Simulation summary

[r2SCAN+rVV10] (101) surface of α-cristobalite SiO2 with 4.9 Q³ silanols/nm², band of the bend of OH bonded to Hf (mixed with the torsion of OH bonded to Si; one mode per cell) at the reacting site after the step Hf-O-H* + HfCl4 → Hf-O-HfCl3* + HCl (earlier: HfCl4 binds at O-H and loses Cl as HCl, then H2O replaces the grafted group's Cl with OH, releasing HCl (three times)), 1.6 nm² surface cell (remark: the product may have lower forms): relative contribution of the named vibration to the band = 66 %